Simulation summary

r²SCAN predicts that Ni10ZnP3 (space group P-3m1) has an interband ε2 at 0.5 eV of 68, an interband ε2 at 0.75 eV of 60, an interband ε2 at 1 eV of 51, an interband ε2 at 1.25 eV of 39, an interband ε2 at 1.5 eV of 28 and an interband ε2 at 2 eV of 19.
r²SCAN gives SrFeNiAs2 (space group I-4m2) an average Bader charge of Sr of 1.44 e, an average Bader charge of Fe of 0.50 e, an average Bader charge of Ni of -0.03 e and an average Bader charge of As of -0.95 e.
r²SCAN predicts that Ca4In5Mg (space group P4/mmm, No. 123) has a calculated E_gap of 0.00 eV.
r²SCAN predicts that chalcopyrite P2SiZn (space group I-42d, No. 122) has an EFG Vzz (P) of -5.37 ×10²¹ V/m² and an asymmetry parameter η of the P EFG tensor of 0.89.
r2SCAN+rVV10 gives Au3Bi2Rb3 (space group R-3m, No. 166) a mean Rb Bader volume of 28.8 Å^3, a mean Au Bader volume of 30.4 Å^3 and a mean Bi Bader volume of 43.4 Å^3.
r²SCAN gives Mg2O8Se3 (space group C2/c, No. 15) a ΔHf of -1.54 eV per atom.
r2SCAN+U+rVV10 predicts that Br7ClV3 (space group P3m1, No. 156) has a calculated E_gap of 0.00 eV.
r²SCAN gives Mo3Rh5 (space group Cmmm, No. 65) a Mo-4d N(EF) per eV per Mo atom of 0.86 and a Rh-4d N(EF) per eV per Rh atom of 0.62.
r²SCAN predicts that Al4Ga3SiSr2 (space group P-4m2, No. 115) has a minimum Ga–Al interatomic distance of 2.55 Å, a minimum Al–Si interatomic distance of 2.59 Å and a minimum Sr–Al interatomic distance of 3.40 Å.
r²SCAN predicts that CaSc3 (space group P-6m2, No. 187) has an average Bader charge of Ca of 0.92 e.
r²SCAN gives MnRh3In2 (space group Cmmm) a local magnetic moment on Mn of 4.04 μ_B.
r²SCAN gives Ba2K14O9 (space group P-3, No. 147) a minimum Ba–O interatomic distance of 2.53 Å and a minimum K–O interatomic distance of 2.65 Å.
r²SCAN gives Ta2NbAl (space group P4/mmm) an EFG Vzz (Ta) of -20.6 ×10²¹ V/m², an asymmetry parameter η of the Ta EFG tensor of 0.09, a Ta NQCC (absolute value) of 1576 MHz, a highest pure quadrupole resonance frequency of tantalum of 337 MHz, an EFG Vzz (Nb) of -2.20 ×10²¹ V/m² and an asymmetry parameter η of the Nb EFG tensor of 0.00.
r²SCAN gives CuNiPdZn (space group F-43m, No. 216) a number of 3d electrons per nickel atom in filled states of 9.0, an occupied Ni 3d band centre relative to EF of -1.31 eV, a number of 4d electrons per palladium atom in filled states of 9.5, an occupied Pd 4d band centre relative to EF of -3.38 eV, a number of 3d electrons per copper atom in filled states of 9.8 and an occupied Cu 3d band centre relative to EF of -2.59 eV.
r²SCAN gives NiRh2Sr8 (space group P-1, No. 2) a ΔHf of -0.06 eV per atom.
r²SCAN predicts that ReSiV2 (space group Ama2, No. 40) has an average Bader charge of V of 0.83 e, an average Bader charge of Re of -0.96 e and an average Bader charge of Si of -0.71 e.
r²SCAN predicts that Ca2LaRh (space group Pnma, No. 62) has a La NQCC (absolute value) of 50.9 MHz, a highest pure quadrupole resonance frequency of lanthanum of 10.9 MHz, an EFG Vzz (Rh) of -11.7 ×10²¹ V/m² and an asymmetry parameter η of the Rh EFG tensor of 0.78.
r2SCAN+rVV10 predicts that KSc(C2O4)2·2H2O (space group P6_222, No. 180) has a minimum H–O interatomic distance of 0.97 Å, a minimum C–O interatomic distance of 1.25 Å, a minimum Sc–O interatomic distance of 2.16 Å and a minimum K–O interatomic distance of 2.78 Å.
r²SCAN predicts that Hf4Zr3 (space group P6_3/m, No. 176) has an average Bader charge of Hf of -0.21 e and an average Bader charge of Zr of 0.29 e.
r2SCAN shifted to the HSE06 gap gives BEuNaO3 (space group C2/m, No. 12) a b-axis refractive index at 589 nm of 1.80, a refractive index (589 nm, nearly ⊥ bc plane) of 1.85 and a principal refractive index at 589 nm (axis inclined 3° to c) of 1.90.
r²SCAN gives iridium-193 Mössbauer spectra of AgGa2Ir2MnTi2 (space group P-4m2, No. 115) an average Mössbauer isomer shift (IS) referenced to iridium metal of 0.68 mm/s.
r2SCAN+rVV10 predicts that Cs2ScSe4Y (space group P-3m1, No. 164) has a VB1–VB2 splitting of 0.00 eV.
r2SCAN+rVV10 predicts that AsCaLaS (space group R3m, No. 160) has a mean Ca Bader volume of 14.2 Å^3, a mean La Bader volume of 22.1 Å^3, a mean As Bader volume of 37.0 Å^3 and a mean S Bader volume of 33.1 Å^3.
r²SCAN predicts that GaNi3Y2 (space group P6_3/mmc, No. 194) has a colour parameter L* of 82, an a* (CIELAB colour) of 0.00, a colour coordinate b* of 5 and a C* of 5.
r2SCAN+rVV10 predicts that C10H14B2Cl4CuN2O4 (space group P-1, No. 2) has a number of 3p electrons per chlorine atom in filled states of 5.6 and a normalized first moment of the occupied Cl 3p projected density of states about the VBM of -1.78 eV.
r²SCAN gives FeNb2RuSb2 (space group Pm, No. 6) a mean Nb Bader volume of 15.4 Å^3, a mean Fe Bader volume of 14.4 Å^3, a mean Ru Bader volume of 19.7 Å^3 and a mean Sb Bader volume of 22.9 Å^3.
r²SCAN gives CeLi3Np2S6 (space group C2/m, No. 12) a me* along b of 0.38 m_e, an electron effective mass along the a axis of 0.39 m_e and an effective electron mass along c* of 0.59 m_e.
r²SCAN gives In3Zr5 (space group Fmmm, No. 69) a volume of 22.4 Å3/atom.
r2SCAN+rVV10 gives Co2RuTa4Se12 (space group C2/m) a total DOS at the Fermi energy calculated with SOC of 0.24 per eV per atom.
HSE06 gives INZn2 (space group Pnma, No. 62) a calculated Eg^dir of 2.99 eV, a bandgap calculated with spin–orbit coupling (SOC) of 2.77 eV and a calculated direct gap Eg,dir with spin-orbit coupling included of 2.85 eV.
r2SCAN+rVV10 gives BaAgBi3 (space group Pmn21) a number of 5p electrons per barium atom in filled states of 6.0, an occupied Ba 5p band centre relative to EF of -14.06 eV, a number of 4d electrons per silver atom in filled states of 9.8, an occupied Ag 4d band centre relative to EF of -4.83 eV, a number of 6s electrons per bismuth atom in filled states of 1.9 and an occupied Bi 6s band centre relative to EF of -10.80 eV.
r2SCAN+rVV10 predicts that Ba3I2Tl (space group Immm, No. 71) has a plasma frequency ωp of 1.97 eV, a root-mean-square Fermi velocity of 3.51 ×10⁵ m/s, an interconnect figure of merit ρλ of 48.9 ×10⁻¹⁶ Ω m², a smallest intraband plasma frequency of 1.14 eV, a largest principal value of ωp of 2.91 eV and a ρ × λ (best axis) of 25.6 ×10⁻¹⁶ Ω m².